Q: What does RPBE give for the (11$\bar{2}$1) ZrOsP surface in #189?
A: The adsorption energy of whole N2 in RPBE is -0.18 eV.

Q: What does RPBE give for the (111) SmRu$_{2}$ surface in #227?
A: The adsorption energy of whole N2 in RPBE is -0.60 eV.

Q: What does RPBE give for the (11$\bar{2}$1) Y$_{3}$CuAg$_{2}$In$_{3}$ surface in #189?
A: The adsorption energy of whole N2 in RPBE is -0.34 eV.

Task: estimate the RPBE result for the (210) LaRhSi surface in #198.
Answer: adsorption energy of whole N2 in RPBE -0.47 eV

Q: What does RPBE give for the (0001) HfV$_{2}$Ru$_{5}$Ge$_{2}$ surface in #166?
A: The adsorption energy of whole N2 in RPBE is -1.21 eV.

Task: estimate the RPBE result for the (100) CaNd$_{2}$SnC surface in #123.
Answer: adsorption energy of whole N2 in RPBE -0.50 eV

Task: estimate the RPBE result for the (111) facet of thorium rhenium boride ThRe2B2 in Fddd.
Answer: adsorption energy of whole N2 in RPBE -1.33 eV

Task: estimate the RPBE result for the (001) PrFe$_{2}$P$_{2}$ surface in #139.
Answer: adsorption energy of whole N2 in RPBE -0.17 eV